DFT results

- atomic hydrogen overlayer on the Ni/Si-terminated (010) surface of NiSi (b < a < c setting), slab area 1.16 × 10⁻¹⁴ cm² per cell: RPBE//rev-vdW-DF2 (remark: not checked against measurements) mean formation energy per adsorbate (0.9 per nm², against H2(g)) -0.33 eV, mean formation energy per adsorbate (3.5 per nm², against H2(g)) -0.35 eV, mean formation energy per adsorbate (6.9 per nm², against H2(g)) -0.36 eV, mean formation energy per adsorbate (10.4 per nm², against H2(g)) -0.24 eV, mean formation energy per adsorbate (13.9 per nm², against H2(g)) -0.16 eV, mean formation energy per adsorbate (17.3 per nm², against H2(g)) -0.04 eV
- N(CH3)2 adlayer on Mo/Si-terminated t-MoSi2(110), slab area 1.25 × 10⁻¹⁴ cm² per cell: optB88-vdW//rev-vdW-DF2 (remark: not checked against measurements; the surface itself rearranges; a forced packing, past saturation) mean formation energy per adsorbate (7.2 per nm², against CH4(g), NH3(g) and H2(g)) 2.45 eV